DFT results

compound  system  method  remark  length of the O–Ga bond [Å]  O–C(ads) bond length [Å]
InGaZnO₄ (amorphous, bare surface)  surface O atom (bonded to Ga, and to C of the adsorbate; 0.4 Å above the adsorbate-free surface's top heavy atom) beside intact adsorbed CO2, coverage 0.86 per nm²  r2SCAN+rVV10  one small patch, and a learned potential made the glass; a bond of the surface opens  1.87  1.30